{"formula": "Be₂TeSe", "sg": "I4̄2d", "xc": "r2SCAN+rVV10", "shear modulus [GPa]": 49, "Young's modulus [GPa]": 120}
{"formula": "hexagonal ZrO", "sg": "P-62m", "xc": "r2SCAN", "shear modulus [GPa]": 127, "Young's modulus [GPa]": 316}
{"formula": "K₂Cu₂Pt₃S₈", "sg": "C2/m", "xc": "r2SCAN", "shear modulus [GPa]": 24, "Young's modulus [GPa]": 63}
{"formula": "Sr₇HgO₈", "sg": "Fm3̄m", "xc": "r2SCAN", "shear modulus [GPa]": 43, "Young's modulus [GPa]": 112}